DFT results

zinc-blende cadmium(II) telluride (space group F-43m), +2.4% biaxial strain in the (001) plane by SCAN -> E(ε) − E(0) 4.736 meV atom⁻¹, mean in-plane stress (negative in compression) 0.912 GPa
GaN3ScY (space group Imm2) by DFT (PBE) (remark: without LO-TO splitting) -> highest optical phonon frequency at Γ 562 1/cm